Computed values

With r2SCAN+U, we obtain for Na11HgMo4F22 (No. 1) a mass density of 3.74 g/cc and an energy above the convex hull of competing phases of 63 meV per atom.
With DFT-r2SCAN, we obtain for GdTi3Te6 (No. 148) a mass density of 6.18 g/cc, an energy above the convex hull of competing phases of 54 meV per atom, an atomisation energy per atom of 4.17 eV/atom and a N(EF) of 0.35 per eV per atom.
Calculations on PbTiO3 (No. 148) with r2SCAN+rVV10 yield a mass density of 6.62 g/cc, an energy above the convex hull of competing phases of 47 meV per atom and an atomisation energy per atom of 5.87 eV/atom. In experiments on PbTiO3 (P4mm), the density is 7.9 g/cm³ (single crystal).
With r2SCAN+rVV10, we obtain for CsCu2F5 (No. 109) a mass density of 4.62 g/cc, an energy above the convex hull of competing phases of 65 meV per atom and an atomisation energy per atom of 3.81 eV/atom.
Calculations on CsPb2IBr4 (I4/mcm) with r2SCAN+rVV10 yield a mass density of 5.80 g/cc, an energy above the convex hull of competing phases of 35 meV per atom and an atomisation energy per atom of 3.04 eV/atom.
Calculations on Cs2Fe2V2O9 (No. 164) with r2SCAN+U yield a mass density of 3.98 g/cc and an energy above the convex hull of competing phases of 89 meV per atom.
With r2SCAN+rVV10, we obtain for Ba(OH)Cl·2H2O (No. 38) a mass density of 2.85 g/cc, an energy above the convex hull of competing phases of 42 meV per atom and an atomisation energy per atom of 3.96 eV/atom.
Calculations on K2Mn3F12 (No. 12) with r2SCAN+U yield a mass density of 2.74 g/cc and an energy above the convex hull of competing phases of 36 meV per atom.
With DFT-r2SCAN, we obtain for Y2ReC2 (No. 62) a mass density of 7.75 g/cc, an energy above the convex hull of competing phases of -85 meV per atom, an atomisation energy per atom of 6.75 eV/atom and a N(EF) of 0.38 per eV per atom.
With r2SCAN+rVV10, we obtain for ordered Hf0.5Zr0.5S2 (No. 74) a mass density of 4.79 g/cc, an energy above the convex hull of competing phases of 10 meV per atom and an atomisation energy per atom of 5.95 eV/atom.
With DFT-PBE, we obtain for CsPdF3 (No. 221) a mass density of 5.68 g/cc, an energy above the convex hull of competing phases of 86 meV per atom and an atomisation energy per atom of 3.43 eV/atom.
With DFT-PBE, we obtain for Pt3In7 (No. 229) a mass density of 10.40 g/cc, an energy above the convex hull of competing phases of 2 meV per atom, an atomisation energy per atom of 3.70 eV/atom and a N(EF) of 0.22 per eV per atom.